Computed values

DFT-HSE06 gives Ir at the Pt position in LaPtAl (Pnma, orthorhombic) (substitution level 1/8) (remark: doubtful: it includes the strain energy of another functional's geometry) an energy of substitution of 0.61 eV.
MACE-MPA-0 (machine-learned potential) predicts that La3CSb (Pm-3m, cubic) has an average volume per atom of 27.0 Å^3/atom.
DFT-HSE06 gives Ni at the Cd position in CdSiP2 chalcopyrite (substitution level 1/10) an energy of substitution of 0.75 eV.
DFT-HSE06 gives a (010)-oriented surface of Cs2Li3Br5 (C2/m, monoclinic) (6.5 Å thick film) a computed energy band gap of 4.97 eV.